Computed values

NbP in I41md, (110) surface, 8.2 Å film by LDA (remark: doubtful: it includes the strain energy of another functional's geometry) => γ_surf 2.6 J m-2
hexagonal B2LiRh in #187 by PBEsol (remark: doubtful: the average over energy may be far from the value at the Fermi level itself, and can even change the other way) => electronic density of states near the Fermi level (within about 0.4 eV) 0.377 states/eV per atom